Q: What does r²SCAN give for FeVSiO5 (space group #15)?
A: The mean atomic volume is 11.1 A^3/atom.

Q: What does HSE give for AgSbS2 (space group #13)?
A: The calculated E_gap is 0.99 eV.
In the lab, AgSbS2 (phase not stated) shows a band gap of 1.72 eV.

Task: estimate the r²SCAN result for Na2BaW2O8 (space group #147).
Answer: net magnetization 0.00 μ_B/atom

Task: estimate the r²SCAN result for SrBeSi (space group P63/mmc).
Answer: theoretical density 3.19 g/cm3, energy above the convex hull of competing phases 43 meV/atom, cohesive energy per atom 3.75 eV atom⁻¹ and density of states at the Fermi energy 0.22 per eV per atom

Task: estimate the an optimally tuned hybrid (PBE-based) result for Al2SiCN2 (space group #160).
Answer: calculated smallest vertical gap minus fundamental gap at the optimally tuned hybrid level 1.41 eV, tuned amount of Fock exchange in the short range 25.3 % and ⟨r²⟩ − ⟨r⟩² of the Wannier function used for tuning 1.89 Å²

Q: What does r²SCAN give for CsRhF7 (space group #146)?
A: The theoretical density is 3.73 g/cm3, the energy above the convex hull of competing phases is 72 meV/atom and the cohesive energy per atom is 3.15 eV atom⁻¹.

Task: estimate the r²SCAN result for KCu(CO3)F (space group #26).
Answer: largest atom-resolved magnetic moment 0.65 Bohr magnetons, saturation magnetization 0.00 T and ferromagnetic stabilization energy relative to the lowest competing magnetic order -64 meV per magnetic atom

Q: What does r2SCAN+rVV10 give for Cs3Zn4Sb5O18 (space group #2)?
A: The modulus of rigidity (G) is 25.6 GPa and the Young's modulus is 67.9 GPa.

Q: What does r2SCAN+rVV10 give for Cs2RaBaBr6 (space group #225)?
A: The calculated E_gap is 4.54 eV.

Q: What does r²SCAN give for Hf2TeO6 (space group Aea2)?
A: The net magnetization is 0.00 μ_B/atom.

Q: What does r2SCAN+rVV10 give for Ni3(TeO3)2Br2 (space group #166)?
A: The net magnetization is 0.00 μ_B/atom.

Task: estimate the GGA-PBE result for V5Re2B8 (space group #71).
Answer: modulus of rigidity (G) 216 GPa and Young's modulus 523 GPa

Q: What does r2SCAN+U give for K2NiVCl6 (space group #148)?
A: The largest atom-resolved magnetic moment is 2.55 Bohr magnetons, the saturation magnetization is 0.25 T and the ferromagnetic stabilization energy relative to the lowest competing magnetic order is 6 meV per magnetic atom.

Q: What does r2SCAN+U fit to orders, Monte Carlo give for Fe2F5 (space group #5) (transition: Curie)?
A: The Curie point from a fit to magnetic orderings is 67 K.

Task: estimate the r2SCAN+D4 result for PCl5 (space group R3m).
Answer: E_form -0.78 eV atom⁻¹
Measurements on PCl5 (P4/n) find a formation enthalpy of -444 kJ/mol (298 K).

Q: What does r2SCAN+U give for NiTcF6 (space group #148)?
A: The theoretical density is 4.53 g/cm3 and the energy above the convex hull of competing phases is -69 meV/atom.

Task: estimate the r2SCAN+U result for CsNiF3 (space group R-3m).
Answer: theoretical density 5.09 g/cm3 and energy above the convex hull of competing phases -10 meV/atom

Q: What does GGA-PBE give for Tl3AsSe3 (space group #160)?
A: The E_form is -0.27 eV atom⁻¹.

Task: estimate the r2SCAN+rVV10 result for RbVO2F (space group #25).
Answer: largest atom-resolved magnetic moment 0.64 Bohr magnetons, saturation magnetization 0.00 T and ferromagnetic stabilization energy relative to the lowest competing magnetic order -24.7 meV per magnetic atom

Q: What does r²SCAN give for Sc2Fe3Co (space group #194)?
A: The largest atom-resolved magnetic moment is 2.64 Bohr magnetons, the saturation magnetization is 0.92 T, the spin polarization ratio at the Fermi energy (absolute value) is 7 % and the ferromagnetic stabilization energy relative to the lowest competing magnetic order is 98 meV per magnetic atom.

Q: What does r²SCAN give for LiZnSbO4 (space group #74)?
A: The E_form is -1.75 eV atom⁻¹.

Task: estimate the r²SCAN result for FeGaS3 (space group P63mc).
Answer: theoretical density 3.40 g/cm3 and cohesive energy per atom 3.89 eV atom⁻¹

Q: What does r²SCAN give for NaMnTe2 (space group #7)?
A: The largest atom-resolved magnetic moment is 4.22 Bohr magnetons, the saturation magnetization is 0.00 T, the spin polarization ratio at the Fermi energy (absolute value) is 0.0 % and the ferromagnetic stabilization energy relative to the lowest competing magnetic order is -9 meV per magnetic atom.

Q: What does r2SCANh give for alpha-CdSO4 (space group Pmn21)?
A: The calculated E_gap is 5.04 eV.

Task: estimate the r²SCAN result for MnO (space group #12).
Answer: net magnetization 0.00 μ_B/atom

Q: What does r2SCAN+U+rVV10 give for LiFe2OCl5 (space group #8)?
A: The largest atom-resolved magnetic moment is 3.59 Bohr magnetons, the saturation magnetization is 0.00 T and the ferromagnetic stabilization energy relative to the lowest competing magnetic order is -193.2 meV per magnetic atom.

Q: What does r²SCAN give for CdI2-type VCl2 (space group #164)?
A: The largest atom-resolved magnetic moment is 2.44 Bohr magnetons, the saturation magnetization is 0.00 T and the ferromagnetic stabilization energy relative to the lowest competing magnetic order is -48 meV per magnetic atom.

Task: estimate the r²SCAN result for Mn4Pd6Hg5B4 (space group #71) (remark: the magnetic order is undecided).
Answer: largest atom-resolved magnetic moment 3.10 Bohr magnetons, saturation magnetization 0.00 T, spin polarization ratio at the Fermi energy (absolute value) 0.0 % and ferromagnetic stabilization energy relative to the lowest competing magnetic order -1 meV per magnetic atom

Q: What does HSE give for Ta3I6Br (space group #87)?
A: The calculated min. direct gap is 1.42 eV.

Q: What does r²SCAN give for Li5Ga2 (space group #12)?
A: The theoretical density is 2.62 g/cm3, the energy above the convex hull of competing phases is 1 meV/atom, the cohesive energy per atom is 2.21 eV atom⁻¹ and the density of states at the Fermi energy is 0.18 per eV per atom.

Q: What does GGA-PBE give for Gd2S3-type Sc2O3 (space group #62)?
A: The theoretical density is 4.33 g/cm3, the energy above the convex hull of competing phases is 167 meV/atom and the cohesive energy per atom is 6.90 eV atom⁻¹.
As measured, Sc2O3 (Ia-3) has a cohesive energy of 7.07 eV per atom (heats of formation). As measured, Sc2O3 (cubic, Ia-3) has a density of 3.85 g/cm³.

Q: What does an optimally tuned hybrid (PBE-based) give for Tl2PdCl6 (space group Fm-3m)?
A: The tuned amount of Fock exchange in the short range is 32.2 % and the ⟨r²⟩ − ⟨r⟩² of the Wannier function used for tuning is 1.55 Å².